Calculated properties

InO₃Sc [R-3, #148], neutral missing Sc atom (VSc), 40-atom cell | PBEsol | net spin magnetic moment per cell: 3 μ_B | largest atomic spin magnetic moment: 0.409 μ_B